First-principles data

Within r2SCAN+rVV10, a cubic LiF(100)/rhombohedral LaAlO3(01-12) junction is found to have a closest atomic contact across the interface of 1.83 Å.